* decomposition of surface-bound BHCl2 to surface-bound BHCl and chlorine adatom on Mo(111): RPBE//rev-vdW-DF2 (remark: a reactant or product has no intact minimum; further bonds break past the saddle) activation energy (Ea) relative to the adsorbed reactant state 0.08 eV, transition-state level on the energy profile, with the gas-phase reactant as zero -1.55 eV
* *CF3CCHC(CF3)O → *CF3CCHC(CF2)O + *F on theta-CuAl2(001) (Al-terminated): r2SCAN+rVV10//rev-vdW-DF2 (remark: the same calculation in rev-vdW-DF2 missed its lab check; the surface itself rearranges) activation energy (Ea) relative to the adsorbed reactant state 0.46 eV
* the reaction Ru(CH2CHCHCH2)(PhEt)* → Ru(PhEt)* + CH2CHCHCH2* on Ru(0001), PhEt: ethylbenzene: rev-vdW-DF2 (remark: this method missed its lab check; DFT didn't follow the whole path) activation energy (Ea) relative to the adsorbed reactant state 0.51 eV, transition-state level on the energy profile, with the gas-phase reactant as zero -2.87 eV
* splitting of surface-bound H2O into surface-bound OH and H on the Al/Ni-terminated (110) face of NiAl already carrying 10.7 adsorbed oxygen atoms per square nanometer, slab cell with a surface area of 0.94 nm²: rev-vdW-DF2 (remark: this method missed its lab check on clean surfaces' barriers; the surface itself rearranges; the barrier may be too high, as the path starts above the reactants' lowest state) activation energy (Ea) relative to the adsorbed reactant state 1.09 eV
* surface reaction Al(CH3CH(CH3)O)Cl(ads) → Al(CH3CH(CH3)O)(ads) + Cl(ads) on Al3Ti(110) with Al termination: RPBE//rev-vdW-DF2 activation energy (Ea) relative to the adsorbed reactant state 0.95 eV
* the reaction Ir(acac)3* → Ir(CH3C(O)CC(CH3)O)(acac)2* + H* on Ir(111) precovered with 1.9 acac per nm², 1.61 nm² cell, acac: acetylacetonate: r2SCAN+rVV10//rev-vdW-DF2 (remark: the same calculation in rev-vdW-DF2 missed its lab check on clean surfaces' barriers; the barrier may be too high, as the path starts above the reactants' lowest state) activation energy (Ea) relative to the adsorbed reactant state 0.38 eV
* the reaction CCHCH2CCCHCHC* → CHCCCH2CHC* + CHC* on Rh(211): rev-vdW-DF2 (remark: this method missed its lab check) activation energy (Ea) relative to the adsorbed reactant state 1.29 eV
* HCHO(ads) → CH2(ads) + O(ads) on Si-terminated NiSi2(111): optB88-vdW//rev-vdW-DF2 (remark: the same calculation in rev-vdW-DF2 missed its lab check) activation energy (Ea) relative to the adsorbed reactant state 0.98 eV, transition-state level on the energy profile, with the gas-phase reactant as zero -0.55 eV